Calculated properties

gaseous BH(OtBu), name: (tert-butoxo)hydridoboron by ωB97X-D3(BJ) -> B Hirshfeld charge 0.08 e, Hirshfeld (stockholder) charge of the terminal H directly attached to the central B -0.06 e, Hirshfeld (stockholder) charge of the t-butoxy moiety -0.03 e, B Hirshfeld spin population 0.74, Hirshfeld spin population on the terminal H atom bonded to the central B 0.09, Hirshfeld spin population on the tert-butoxide ligand 0.17
clean m-HfO₂(1̄11), surface Hf atom (bonded to 6 O, and to F of the adsorbate; 1.2 Å below the adsorbate-free surface's top heavy atom; one of 3 alike) beside reacted MoF6 (split into F5Mo (on Hf and O) and F (on Hf)), at a coverage of 0.76/nm² by HSE06 ΔSCF on r²SCAN+rVV10 geometries (remark: its lab check passed, but had no case like this; its calibration, in a metal, may not carry over; other products may be lower; less sure for a transition metal in a compound) -> binding energy Eb of the hafnium 4f7/2 level with respect to the vacuum level of the surface without adsorbates (calibrated to one measured line) 21.61 eV